r2SCAN+rVV10 predicts that a freestanding GaN thin film with (0001) orientation and 6 cation layers derived from the wurtzite structure (P63mc) ((2×2) surface cell, OH⁻ on the positive face and H⁺ on the negative face, 4 of each added per 35 Å²) (remark: not checked against measurements; the relaxation didn't fully converge) has a polar displacement in the film's middle as a share of the bulk's (along the bulk's direction) of 109 %, a polar displacement of the cations relative to the anions in the film's middle (in-plane magnitude) of 0.000 Å and a polar displacement of the cations relative to the anions in the film's middle (toward the positive face) of 0.699 Å.